DFT results

Q: What does RPBE//rev-vdW-DF2 give for the dissociation of PF3* into PF2* and F* on Si-terminated hexagonal MoSi2(10-11)?
A: The intrinsic activation energy of the surface step, from the adsorbed reactant is 0.49 eV and the apparent activation energy relative to the gas-phase reactant is 0.09 eV.

Task: estimate the r2SCAN+rVV10 result for the band of the Mo-O stretch of O bonded to Mo (one mode per cell) at the reacting site after the step O-H* + MoOCl4 → O-MoOCl3* + HCl on α-Al2O3(0001) (hydroxylated, bridging OH: 15.3 nm⁻²) (cell covering 1.4 square nanometres) (remark: such values missed their lab check in r2SCAN+rVV10; the product may have lower forms).
Answer: harmonic frequency ω 1006 cm⁻¹ and harmonic frequency with H replaced by D 1004 cm⁻¹

Q: What does transition-state theory on HSE06-D3(BJ)//r2SCAN+rVV10 give for the reaction Si-H* + HfCl4 → Si-Cl* + HfHCl3 on low-cristobalite SiO2(101) carrying 4.9 Si-H moieties per nm² (lateral cell area 1.63 nm², under 10 Pa of gas) (remark: r2SCAN+rVV10 missed its lab check on sticking probabilities)?
A: The log10 of the net rate per site in s⁻¹ at 150 °C, ignoring competing reactions is -7.4, the log10 of the net rate per site in s⁻¹ at 250 °C, ignoring competing reactions is -6.1, the log10 of the net rate per site in s⁻¹ at 350 °C, ignoring competing reactions is -5.2 and the log10 of the net rate per site in s⁻¹ at 450 °C, ignoring competing reactions is -4.5.

Q: What does DD-r2SCAN give for a C_i center in monoclinic HfO2 (space group P21/c) (total magnetic moment 1 μB for q = -1 and 0 μB for q = -2, metastable configuration at q = -1) (remark: one charge is never the lowest (negative U); the host also self-traps holes; such values missed their lab check)?
A: The classical (Franck-Condon) emission energy for radiative hole capture at charge -2 is 2.73 eV and the vertical optical ionization energy, hole to the valence band, initial charge state -1 is 5.11 eV.

Q: What does r2SCAN ΔSCF on r2SCAN+rVV10 geometries give for a C atom (bonded to 3 H and C) of intact adsorbed BuOH on Ru(0001)-(2×2) with 0.25 ML of O in hcp sites (areal coverage of 0.99 per square nanometer) (remark: not checked against measurements; the hole is probably overscreened in this small cell)?
A: The core-level C 1s binding-energy shift (relative to C bonded to 3 H and C in gaseous BuOH, after adding the adsorbate-free surface's work function) is -0.74 eV and the final-state (screening) part of the C 1s shift (relative to C bonded to 3 H and C in gaseous BuOH, after adding the adsorbate-free surface's work function) is -1.56 eV.

Q: What does DFT (PBEsol) give for polar Pca2₁ ZrO2 containing Mg on 6.25% of cation sites together with compensating O-site vacancies on 3.12% of O sites (fully relaxed, one Zr30Mg2O62 SQS, uniform shift-across (SA) switching path through Pbcm, O passing through the cation planes) (remark: not checked against measurements)?
A: The polarisation switching barrier is 134.5 meV per formula unit, the energy difference between the reversed and initial states at fixed dopant positions is 19.8 meV per formula unit and the spontaneous polarization P_s (half the switched charge along c) is 71.3 μC/cm2.

Task: estimate the rev-vdW-DF2 result for the band of the Si-N stretch of NH2 bonded to Si (mixed with the motion of the slab's own bonds; rock of NH2 bonded to Si; one mode per cell) at the reacting site after the step N-MoF5* + N2H4 → N-MoF4(NHNH2)* + HF (earlier: MoF6 binds at N-H and loses F as HF; one surface proton had also moved) on β-Si3N4(0001) with 6.0 NH2/nm² and 6.0 NH/nm² (cell covering 1.5 square nanometres) (remark: the product may have lower forms).
Answer: ⟨d⟩ of the stretching bonds 1.715 Å

Task: estimate the BEEF-vdW on rescaled rev-vdW-DF2 geometries result for migration of the H atom deeper into Mo at its (110) surface (hydrogen coverage 1.8 nm⁻², from the most favorable site on the surface to the most favorable one at most 2.15 Å beneath it).
Answer: effective barrier for the overall process, ZPE not included 1.48 eV